With MACE-MPA-0 (machine-learned potential), we obtain for lead-site indium (site 2 of 2) in rhombohedral ordered PbZr0.5Ti0.5O3 in R3m, No. 160 (1 in 8) a substitutional energy of 1.05 eV. With r²SCAN, we obtain for zinc-site cadmium in wurtzite-stannite Cu2ZnSiSe4 (1 in 4) a substitutional energy of 0.17 eV. With SevenNet-0 (machine-learned potential), we obtain for molybdenum-site tungsten (site 2 of 4) in cubic TaMo15 in Pm-3m, No. 221 (1 in 30) a substitutional energy of -0.03 eV. With PET-MAD-S 1.6 (machine-learned potential), we obtain for palladium-site lithium in tetragonal Pd2AuAl in P4/mmm, No. 123 (1 in 16) a substitutional energy of 0.20 eV.